DFT results

Sr2Pd3GeSb4 (space group #115) by r²SCAN -> DOS at E_F 0.34 per eV per atom
manganese (Mn) (space group #229) by r²SCAN -> maximum local spin magnetic moment μ_spin within a sphere 3.84 Bohr magnetons; vs observed: Mn (α (A12), I-43m): ordered moment = 0.5 μB (for Mn, 24g2 site)